First-principles data

According to HSE06, threefold-coordinated oxygen vacancy adjacent to Al and Mg in polar HfO2 at Δμ(O) = −2 eV (remark: Fermi level 2 eV below the conduction edge) has a formation energy of 1.45 eV.

At the r2SCAN (Freysoldt) level, fourfold F beside Si in ZrO2 at Δμ(O) = −1 eV (remark: Fermi level 2 eV below the conduction edge) shows a formation energy of 2.32 eV.